First-principles data

Calculations on the (110) surface of FeF2 (space group C2/m) (6.5 Å film) with WC (remark: not the ground state) yield a largest atomic spin magnetic moment of 3.697 μB. With r²SCAN, we obtain for the (010) surface of VO2 (space group P-1) (5.0 Å film) a largest atomic spin magnetic moment of 1.462 μB. With rVV10, we obtain for ZnMoF6 (space group No. 12) a largest atomic spin magnetic moment of 1.246 μB. With GAM, we obtain for Mn2Hf2ZrS8 (space group C2) a largest atomic spin magnetic moment of 4.468 μB and an enthalpy of mixing ΔH_mix from the C2/m end members Mn2Zr3S8 and Mn2Hf3S8 of -1.173 meV/atom. With HISS, we obtain for edgarite (Nb3FeS6) (space group No. 182) a largest atomic spin magnetic moment of 1.894 μB. Experiment gives it an ordered moment of 3.8 μB (for Fe, 4.2 K). With r²SCAN, we obtain for Na2H4NiSe2O10 (space group No. 2) a largest atomic spin magnetic moment of 1.710 μB. With r²SCAN+rVV10, we obtain for Fr2NaFeCl6 (space group No. 225) a largest atomic spin magnetic moment of 4.073 μB. With rVV10, we obtain for a sheet of CuF3 (space group No. 12) (2 layers) a largest atomic spin magnetic moment of 1.099 μB.